Simulation summary

PBEsol on HSE06 geometries predicts that a substitutional beryllium impurity at the gallium site adjacent to a substitutional calcium impurity at the gallium site (Be_Ga–Ca_Ga) in monoclinic Ga2O3 (defect charge -1, S = 1/2, Ga positions (4 × O, d_avg = 1.84 Å) and (6 × O, d_avg = 2.00 Å), ~C1 point symmetry) has a spin population summed over all Be atoms of -0.01 electrons, a spin population summed over all Ca atoms of 0.00 electrons, a spin population summed over all Ga atoms of -0.01 electrons and a spin population summed over all O atoms of 1.01 electrons.